formula; symmetry; system; theory; cubic forces at classical thermal displacements percent of harmonic; four phonon percent of heat carrying phonons scattering; tunnelling percent of conductivity
ScGaO3; C2/c; at 600 K; r²SCAN; 22; 7; 10
orthorhombic AlBS3; Cmc21; at a temperature of 600 K; r2SCAN+rVV10; 20; 6; 3
Mg2Sn2AsP3; C2; at 300 K; r2SCAN+rVV10; 18; 8; 1
triclinic PdAuF5; P-1; at a temperature of 300 K; r²SCAN; 21; 24; 14
calcium-ferrite-type CaGa2O4; Pnma; at 600 K; r²SCAN; 19; 7; 23
cubic Ba2AlTaO6; Fm-3m; at a temperature of 300 K; r²SCAN; 13; 4; 4
Na3BiMg2O6; C2/m; at 600 K; r²SCAN; 22; 11; 16
orthorhombic Sc3GaO6; Cmc21; at a temperature of 600 K; r²SCAN; 21; 13; 37
MnGa2AlS6; C2/c; at 300 K; r²SCAN; 18; 11; 7
Ni3Sn-type MoRh3; -; at a temperature of 600 K; r²SCAN; 20; 25; 4
monoclinic AlMoO3; P21/m; at a temperature of 300 K; r2SCAN+U; 14; 4; 1
rhombohedral Sr6N2Te3; R-3c; at a temperature of 600 K; r2SCAN+rVV10; 23; 13; 28
hexagonal SrZnOS; P63mc; at a temperature of 300 K; r²SCAN; 22; 11; 1
orthorhombic Y2MoO5; Pnma; at a temperature of 600 K; r2SCAN+U; 17; 6; 19
chalcopyrite MgSnAs2; I-42d; at a temperature of 600 K; r2SCAN+rVV10; 26; 20; 2
rhombohedral Ba7Ge(BO3)6; R-3; at a temperature of 600 K; r²SCAN; 20; 20; 53
tetragonal MgAl2Te4; I-4; at a temperature of 300 K; r2SCAN+rVV10; 19; 9; 1
monoclinic ZrSe2; P21/m; at a temperature of 300 K; r²SCAN; 16; 5; 2
V3Rh; Pm-3n; at 300 K; r²SCAN; 10; 9; 1
Sc2TiO5; Cmc21; at 300 K; r²SCAN; 13; 8; 7
AlCr5Se8; F-43m; at 300 K; r²SCAN; 18; 4; 2
cubic NbRhGe; F-43m; at a temperature of 300 K; r²SCAN; 12; 5; 0.00
orthorhombic Ca2GaSbSe5; Cmc21; at a temperature of 300 K; r2SCAN+rVV10; 19; 9; 27
trigonal MgZnSeS; P3m1; at a temperature of 300 K; r²SCAN; 22; 15; 1
CuMnHfSe4; Imma; at 300 K; r²SCAN; 23; 10; 6
trigonal NiGeTeO6; P-31c; at a temperature of 600 K; r2SCAN+U; 16; 8; 7
monoclinic InBr3; C2/m; at a temperature of 600 K; r2SCAN+rVV10; 28; 20; 19
monoclinic RbCdPO4; P21/m; at a temperature of 300 K; r²SCAN; 14; 21; 20
GePO3F; P21/c; at 300 K; r2SCAN+rVV10; 14; 26; 13
hexagonal AlSe; P63mc; at a temperature of 600 K; r2SCAN+rVV10; 24; 22; 1
trigonal BaNi(PO4)2; P-3; at a temperature of 600 K; r2SCAN+U; 20; 16; 19
trigonal LaNiIO6; P312; at a temperature of 300 K; r²SCAN; 14; 4; 3